Within r2SCAN meta-GGA, FePd2Pt5 [I4/mmm, #139] is found to have a formation energy of -0.2 eV atom⁻¹.

Sc4GeTe4 [C2/m] was studied in HSE06 hybrid DFT (remark: without scattering by electrons), where its lattice contribution to the a-axis thermal conductivity at 300 K (HSE06 + BTE) equals 3.65 W/m-K, its HSE06 phonon thermal conductivity in the b direction at 300 K from Boltzmann transport theory equals 5.69 W/m-K, its component of the lattice thermal conductivity tensor along c at 300 K (DFT-HSE06, BTE) equals 3.57 W/m-K, its isotopically pure mean κL at 300 K (HSE06, BTE) equals 4.41 W/m-K and its phonon thermal conductivity in the direction of highest conductivity at 300 K from HSE06 Boltzmann transport calculations equals 5.69 W/m-K.

Within DD-RSH-CAM with spin-orbit coupling, wurtzite AlSb is found to have a theoretical VBM–CBM gap of 1.5 eV. In the lab, AlSb (phase not stated) shows a band gap of 1.6 eV (indirect, conduction minimum near X).

The (001) surface of Rb2BaO2 [P21/c] was studied in r2SCAN meta-GGA (remark: perhaps lowered by a distortion), where its γ_surf equals 0.3 J m⁻².